Calculated properties

tetragonal Rh3Pd intermetallic [#123]; HSE06; density of states within about 0.2 eV of the Fermi energy 1.067 states/eV per atom; mean Fermi velocity ⟨v_F⟩ 4.635 10⁵ m/s
NiAs-type AlAs, silicon-on-aluminum substitution, 1 in 18; PBEsol; substitutional energy 0.91 eV
orthorhombic NbNi4 intermetallic [#74]; BEEF-vdW (remark: doubtful: it includes the strain energy of another functional's geometry); formation energy -0.18 eV per atom
trigonal Mg6Pt2Ag intermetallic [#164], (10-11) face, 3.6 Å film; r2SCAN (remark: doubtful); density of states within about 0.2 eV of the Fermi energy 0.291 states/eV per atom
tetragonal Fe2Pt intermetallic [#141], (001) face, 5.6 Å film; PBEsol; surface energy per unit area 2.23 J m-2
rhombohedral ordered Ba0.8Ca0.2Te (11-20) surface [#166], 7.2 Å film; PET-OMat-S (machine-learned potential); surface energy per unit area 0.51 J m-2
orthorhombic tantalum tungsten sulfide (TaWS4) [#59], isolated sheet, 2 layers; rVV10; cleaving energy 0.49 J m-2
tetragonal magnesium yttrium tin nitride (Mg2YSnN) [#123], neutral nitrogen vacancy, 30-atom cell, from the pure elements; r2SCAN; energy of formation 2.87 eV